DFT results

According to DFT-HSE06, a (010)-oriented surface of Y6CrGe2S14 (P1) (S termination above S and Y, from the bulk band edges) has an electron affinity (EA) of 3.41 eV. At the DFT-r2SCAN level, a (110)-oriented surface of BaSi6N8 (Imm2) (a half-occupied layer of Ba termination above N, from the bulk band edges) shows an electron affinity (EA) of 0.48 eV. According to r2SCAN with HSE06 band edges, Cr(i) in β-Ga2O3 (C2/m) (in the growth regime where the defect forms most readily) (remark: further charges may be stable) has a formation energy (E_F = E_g/2) of 0.46 eV. At the r2SCAN with HSE06 band edges level, F(O) in BiMgVO5 (P21/c) (Wyckoff site 4e at 0.24, 0.03, 0.98, growth conditions giving the lowest defect formation energy) (remark: further charges may be stable) shows a formation energy (E_F = E_g/2) of 0.00 eV.